Calculated properties

DFT (r2SCAN) gives the (120) surface of Y7CdGa16 [Amm2] a surface energy per unit area of 1.0 J/m2. DFT (r2SCAN) predicts that a (001)-oriented CuThGeN surface [#129] has a NH3 adsorption energy ΔE_ads in the molecular state from r2SCAN of -0.81 eV. DFT (r2SCAN) predicts that a (10-1)-oriented Zn24S23 surface [#6] (remark: may be polar) has a surface energy per unit area of 0.6 J/m2. DFT (r2SCAN) predicts that LaGd [P63/mmc] has a magnetic moment of 0.0 μ_B/atom. DFT-PBEsol gives Hg2Zr2Hf3C2N2 [#166] a K0 of 169 GPa. r2SCAN+U predicts that ThCu2O4 [#88] has an enthalpy of formation of -2.2 eV/atom. RPBE predicts that a (210)-oriented PdYSb surface [#62] has a RPBE-calculated hydrogen adsorption energy ΔE_H* of 0.02 eV. DFT (r2SCAN) predicts that a (0001)-oriented Ta7Li6N14 surface [#148] (slab: large) has a meta-GGA (r2SCAN) adsorption energy for *O of 1.13 eV.